{"compound": "V2CAs", "space_group": "P63/mmc", "system": "(0001) surface", "method": "DFT (r2SCAN)", "surface energy [J/m²]": 1.52}
{"compound": "CdAl₂GeN₄", "space_group": "Pmn2₁, orthorhombic", "system": "(0 1 0) face", "method": "DFT (r2SCAN)", "surface energy [J/m²]": 1.70}
{"compound": "GaSn₂Bi", "space_group": "R3m, rhombohedral", "system": "(022̄1) face", "method": "r2SCAN+rVV10", "surface energy [J/m²]": 0.69}
{"compound": "Ti₄PdCu", "space_group": "Cmmm, orthorhombic", "system": "(1 0 0) face", "method": "DFT (r2SCAN)", "surface energy [J/m²]": 2.11}
{"compound": "Ca2HfO4", "space_group": "Pbca", "system": "(010) surface", "method": "DFT (r2SCAN)", "surface energy [J/m²]": 1.20}
{"compound": "Ca₇Zr₈Sb(BO₃)₁₆", "space_group": "P1̄, triclinic", "system": "(1 0 0) face", "method": "DFT (r2SCAN)", "remark": "may be polar", "surface energy [J/m²]": 0.71}
{"compound": "tantalum heminitride (Ta₂N)", "space_group": "P4₂/mnm, tetragonal", "system": "(2 2 1) face", "method": "DFT (r2SCAN)", "surface energy [J/m²]": 2.70}
{"compound": "Nb5N6", "space_group": "P63/mcm", "system": "(11-20) surface", "method": "DFT (r2SCAN)", "surface energy [J/m²]": 2.25}
{"compound": "CdGa2Se2S2", "space_group": "C2", "system": "(100) surface", "method": "DFT (r2SCAN)", "surface energy [J/m²]": 0.52}
{"compound": "VFeAs₂", "space_group": "P2₁/m, monoclinic", "system": "(1 0 1̄) face", "method": "DFT (r2SCAN)", "surface energy [J/m²]": 1.07}
{"compound": "Ag₃Sb", "space_group": "Pmmn, orthorhombic", "system": "(1 0 0) face", "method": "DFT (r2SCAN)", "surface energy [J/m²]": 0.55}
{"compound": "Ba₃Lu₄O₉", "space_group": "R3, rhombohedral", "system": "(022̄7) face", "method": "DFT (r2SCAN)", "surface energy [J/m²]": 1.08}
{"compound": "La₂SbO₂", "space_group": "I4/mmm, tetragonal", "system": "(1 0 1) face", "method": "DFT (r2SCAN)", "surface energy [J/m²]": 0.61}
{"compound": "Zr₄AlN₂", "space_group": "P6₃/mmc, hexagonal", "system": "(202̄3) face", "method": "DFT (r2SCAN)", "surface energy [J/m²]": 1.84}
{"compound": "Sr₂AlO₃Br", "space_group": "P2₁/c, monoclinic", "system": "(0 0 1) face", "method": "DFT (r2SCAN)", "surface energy [J/m²]": 0.36}
{"compound": "Sn16O31Se", "space_group": "Fmm2", "system": "(010) surface", "method": "DFT (r2SCAN)", "surface energy [J/m²]": 1.04}
{"compound": "ScFeAl", "space_group": "Amm2, orthorhombic", "system": "(1 0 0) face", "method": "DFT (r2SCAN)", "surface energy [J/m²]": 1.64}
{"compound": "D03 Fe₃Ga", "system": "(2 1 1) face", "method": "DFT (r2SCAN)", "surface energy [J/m²]": 2.03}
{"compound": "η-phase (Nb₃Ni₂Si)", "system": "(2 1 0) face, spin-paired calculation", "method": "DFT (r2SCAN)", "surface energy [J/m²]": 2.68}
{"compound": "IrBi₂", "space_group": "P2₁/c, monoclinic", "system": "(1 1 1̄) face", "method": "r2SCAN+rVV10", "surface energy [J/m²]": 1.14}
{"compound": "Ag8CoSn3Te4S8", "space_group": "Fmm2", "system": "(010) surface", "method": "r2SCAN+rVV10", "surface energy [J/m²]": 0.42}
{"compound": "tetragonal iron hemiboride", "system": "(1 0 3) face", "method": "RPBE", "surface energy [J/m²]": 2.56}
{"compound": "La₂Cu₅Ga₃", "space_group": "Pm, monoclinic", "system": "(1 0 0) face", "method": "DFT (r2SCAN)", "surface energy [J/m²]": 1.27}
{"compound": "YAg16In15Se16S16", "space_group": "C2", "system": "(20-3) surface", "method": "DFT (r2SCAN)", "surface energy [J/m²]": 0.40}